Computed values

Ru(0001) (clean surface), reaction [C6H17N2Si]* + Ru(tmm)(CO)3 → [C6H17N2Si]Ru(tmm)(CO)2* + CO (Ru(tmm)(CO)3 = tricarbonyl(trimethylenemethane)ruthenium) at a full inhibitor layer of bis(dimethylamino)dimethylsilane (bound by SiMe2(NMe2)2 → SiC6H17N2* + ½ H2; 1.9 per nm²), A = 1.57 nm², P = 10 Pa | transition-state theory on optB88-vdW//r2SCAN+rVV10 (remark: not checked against measurements; an unconfirmed saddle; with estimated vibrations) | log10 of the net rate per site in s⁻¹, ignoring competing reactions (150 °C): -16.1 | log10 of the net rate per site in s⁻¹, ignoring competing reactions (250 °C): -13.3 | log10 of the net rate per site in s⁻¹, ignoring competing reactions (350 °C): -11.3
free pair of neutral argon and chromium atoms, lowest state found, referenced to the free atoms | scalar-relativistic PBE0 (remark: not checked against measurements) | interaction energy (1.8 Å apart): 3.852 eV | interaction energy (2 Å apart): 1.833 eV | interaction energy (2.2 Å apart): 0.927 eV | interaction energy (2.4 Å apart): 0.504 eV | interaction energy (2.6 Å apart): 0.292 eV | interaction energy (2.8 Å apart): 0.176 eV
polar o-HfO₂ with 3.12% of the cations replaced by Sr and 1.56% of the O sites left vacant as compensation, uniform switching with polar-spacer interchange, (001) film, ε_biax = -2%, one quasirandom Hf₃₁SrO₆₃ cell | DFT-r2SCAN (remark: not checked against measurements) | switching barrier: 86.7 meV per formula unit | energy of the reversed state relative to the start, with the dopants left in place: 27.6 meV per formula unit | spontaneous polarization (half the charge switched along c): 54.0 μC/cm²
CH₃CH* → CH₂CH* + H* on Ir(211) | r2SCAN+rVV10//rev-vdW-DF2 (remark: not checked against measurements) | reaction energy (each species adsorbed separately): -0.71 eV
a Si dangling bond (backed by three O) near the interface of SiO2 on Si(001) (model 2), 2.6 Å into the amorphous SiO2 from interface 1, total charge 0, reaction: Si-H + NH3 → Si-NH2 + H2 | r2SCAN+rVV10 (remark: one path at one site in one model; not checked against measurements) | forward barrier: 2.16 eV | reverse barrier: 2.35 eV | reaction energy (final less initial state): -0.19 eV
free pair of neutral helium and cobalt atoms, lowest state found, referenced to the free atoms | scalar-relativistic MP2 (remark: not checked against measurements) | interaction energy (2.2 Å apart): 0.212 eV | interaction energy (2.4 Å apart): 0.138 eV | interaction energy (2.6 Å apart): 0.085 eV | interaction energy (2.8 Å apart): 0.049 eV
α-cristobalite SiO₂(101) with 4.9 Q³ silanols/nm², Cl atom (in AlClH2N; bonded to Al) of the adsorbed product of the step O-AlCl2* + NH3 → O-AlCl(NH2)* + HCl (earlier: AlCl3 monomer binds at O-H and loses Cl as HCl), surface coverage 0.61 nm⁻² | r2SCAN ΔSCF on r2SCAN+rVV10 geometries (remark: not checked against measurements; the product may have lower forms) | core-level Cl 2p3/2 binding-energy shift (relative to Cl bonded to Al in gaseous AlCl3): -1.37 eV | initial-state part of the Cl 2p3/2 shift (relative to Cl bonded to Al in gaseous AlCl3): -0.72 eV | final-state (screening) part of the Cl 2p3/2 shift (relative to Cl bonded to Al in gaseous AlCl3): -0.65 eV
gas-phase dissociation InMe2(iBu) → InMe(iBu) + CH3 | PBE0-D3(BJ)//ωB97X-D3(BJ) (remark: not checked against measurements) | bond dissociation energy at 0 K: 2.61 eV
alpha-aluminum(III) oxide (R-3c, #167), point defect H_O, 1×10²⁰ cm⁻³ defects in the -1 charge state, H displaced on relaxation into an interstitial–vacancy-like pair, without phonon–carrier scattering | HSE06 (partly with r2SCAN force constants) + T-matrix and Boltzmann transport (remark: the same calculation in r2SCAN missed its lab check on dopants that give free carriers; the defect's scattering is probably a little low) | mean phonon-defect scattering rate (2 THz): 1.6 ns⁻¹ | mean phonon-defect scattering rate (3 THz): 13 ns⁻¹ | mean phonon-defect scattering rate (4 THz): 150 ns⁻¹ | mean phonon-defect scattering rate (6 THz): 170 ns⁻¹ | mean phonon-defect scattering rate (8 THz): 160 ns⁻¹ | mean phonon-defect scattering rate (12 THz): 160 ns⁻¹
freestanding HfO₂ membrane with (111) faces and 5 cation layers, derived from the polar oIII polymorph (Pca2_1), polar direction c, surface excess of 1 O per 45 Å² on each side, as peroxo species | r2SCAN+rVV10 (remark: not checked against measurements) | change from the bulk in the spacing between cation layers 1 and 2 (counted from the polarization's positive face): 1.4 % | change from the bulk in the spacing between cation layers 2 and 3 (counted from the polarization's positive face): 0.7 % | change from the bulk in the spacing between cation layers 3 and 4 (counted from the polarization's positive face): 0.7 % | change from the bulk in the spacing between cation layers 4 and 5 (counted from the polarization's positive face): -0.1 %
CF3C(O)2CHC(CF3)O adsorbed on Cu(111) | optB88-vdW//rev-vdW-DF2 (remark: the same calculation in rev-vdW-DF2 missed its lab check) | formation energy (against H2O(g), CH4(g), HF(g) and H2(g)): 9.46 eV
the gas-phase ion-pair formation e⁻ + HfI(NMe2)2 → Hf(NMe2)2⁺ + I⁻ + e⁻ | PBE0-D3(BJ)//ωB97X-D3(BJ) (remark: not checked against measurements) | thermochemical threshold energy at 0 K: 6.53 eV
wurtzite GaN(0001) capacitor with Mo-terminated MoN(0001) electrodes under short-circuit boundary conditions, 8 cation planes thick, NiAs-type MoN strained to fit the film, single domain | r2SCAN+rVV10 (remark: not checked against measurements) | lower principal strain of the electrode to fit the film (positive if tensile): -3.4 % | higher principal strain of the electrode to fit the film (positive if tensile): -3.4 %
non-crystalline InGaZnO₄, O atom (bonded to 2 In, 1 Ga and 1 Zn; 3.81 Å from the defect) at interstitial H (charge -1; as H on metal; nearest metals Zn at 1.6 Å, Zn at 1.7 Å, In at 3.2 Å, In at 3.2 Å and Ga at 3.3 Å) | LAK on r2SCAN geometries (remark: such values missed their lab check; a learned potential made the glass; usually not the lowest form at this charge) | quadrupole coupling C_Q of ¹⁷O: 2.33 MHz
Al-substituted rutile TiO₂ (16-f.u. supercell, 2 Al_Ti, 1 oxygen vacancy), lowest-energy configuration found, (110) film under +1% biaxial strain, space group Cm, ideal rutile axes with a ≤ b | DFT (LDA) (remark: the same calculation in r2SCAN+rVV10 missed its lab check; the rutile cell can't hold a distortion that may lower it; for one orientation of the dopants; the cell is polar, so this may be a frozen ferroelectric's response; r2SCAN+rVV10 missed a lab check of how strain shifts anatase's soft mode; undoped rutile TiO2 comes out much too soft) | soft-mode frequency along a: 78 cm-1 | soft-mode frequency along b: 78 cm-1 | soft-mode frequency along c: 77 cm-1 | soft-mode share of the ionic permittivity along a: 0.25 | soft-mode share of the ionic permittivity along b: 0.25 | soft-mode share of the ionic permittivity along c: 0.44
GaN (wurtzite), Gd content 16.7% of cation sites, (0001) monodomain film, in-plane biaxial strain -1%, a single quasi-random Ga₄₀Gd₈N₄₈ configuration | DFT-r2SCAN (remark: the same calculation in r2SCAN+rVV10 missed its lab check) | piezoelectric constant d33,f of a clamped film (along its normal): 3.06 pm/V
zinc-blende GeSi, point defect Au_Si, chemical potentials referenced to the elemental phases | rev-vdW-DF2 with HSE06 band edges (remark: not checked against measurements) | formation energy with Fermi level in mid gap: 1.46 eV | most stable charge with Fermi level in mid gap: 0.00 e
Gd/F co-substituted polar orthorhombic ZrO₂, Gd at 3.12% of the cation sublattice and F at 1.56% of the anion sublattice, fully relaxed, one Zr₃₁GdO₆₃F SQS, uniform shift-across (SA) switching path through Pbcm, O passing through the cation planes | DFT (LDA) (remark: not checked against measurements) | switching barrier: 129.8 meV per formula unit | energy of the reversed state relative to the start, with the dopants left in place: -0.1 meV per formula unit | spontaneous polarization (half the charge switched along c): 65.3 μC/cm²
(001)-oriented tetragonal SrTiO₃ with a clean TiO₂-terminated surface, etch step F2(g) → F (on 1 O and 1 Ti) + F (on 1 Ti) (F2 breaking its F-F bond), surface unit cell of 1.21 nm² | r2SCAN+rVV10 (remark: not checked against measurements) | reaction energy (from the separated reactants to the product): -3.38 eV
amorphous In-Ga-Zn oxide (In:Ga:Zn = 1:2:1), O atom (bonded to 3 Ga; to 3 Ga and 1 Zn without the defect; 3.59 Å from the defect) at an O vacancy holding two H (charge +2; as one H on metal and a hydroxyl; the missing O was bonded to 2 In, 1 Ga and 1 Zn; nearest metals Zn at 2.0 Å, Ga at 2.1 Å, In at 2.5 Å, In at 2.9 Å and Ga at 3.2 Å) | LAK on r2SCAN geometries (remark: such values missed their lab check; a learned potential made the glass) | quadrupole coupling C_Q of ¹⁷O: 3.59 MHz
O vacancy near the interface between monoclinic HfO₂(001) and amorphous SiO₂, HfO₂ on top, 0.7 Å into the monoclinic HfO2 from interface 1, total charge +1, reaction: H in the O vacancy → the vacancy + H on a nearby anion | DFT-r2SCAN (remark: one path at one site in one model; the end is hardly a minimum; not checked against measurements) | reverse barrier: 0.02 eV | reaction energy (final less initial state): 3.55 eV
splitting of adsorbed SiH₂F into adsorbed SiHF and one hydrogen adatom on the silicon-terminated (10-11) plane of hexagonal MoSi₂ | harmonic transition-state theory on rev-vdW-DF2 (remark: this method missed its lab check on barriers) | log10 of the backward rate constant in s⁻¹ (300 °C, per site at unit coverages): 7.9
hafnium silicate model compound Si(OH)₃-OHf(OH)₃ undergoing Si–O rupture through acidic hydrolysis with H₃O⁺ in aqueous medium, plus 3 explicit H2O, etchant conc. 1 M, proceeding associatively | LC-ωPBE-D3(BJ)/SMD//B3LYP-D4 (remark: this method missed its lab check; includes the metal's uptake of water; the metal may hold too few waters; forms with a further bridge, which can be much lower, were left out) | Gibbs energy of the product complex relative to the separated reactants (25 °C): -34.8 kJ/mol
elementary step MoO₂Cl* → MoO₂* + Cl* on β-Mo₂N(001) (Mo/N termination) | harmonic transition-state theory on optB88-vdW//rev-vdW-DF2 (remark: the same calculation in rev-vdW-DF2 missed its lab check on barriers) | log10 of the forward rate constant in s⁻¹ (200 °C): 7.9 | log10 of the forward rate constant in s⁻¹ (300 °C): 8.8 | log10 of the forward rate constant in s⁻¹ (400 °C): 9.4 | log10 of the backward rate constant in s⁻¹ (300 °C, per site at unit coverages): 5.4